{"formula": "hexagonal SrNi9", "sg": "P-6, No. 174", "xc": "r²SCAN", "density [g/cm³]": 6.91, "energy above competing phases [meV/atom]": 40, "cohesive energy [eV/atom]": 4.34, "states at Fermi level [per eV per atom]": 1.08}
{"formula": "cubic TeSe2O6", "sg": "Pa-3, No. 205", "case": "gap: G0W0", "xc": "G0W0@r2SCAN", "theoretical least direct gap by G0W0, before the exciton [eV]": 3.86}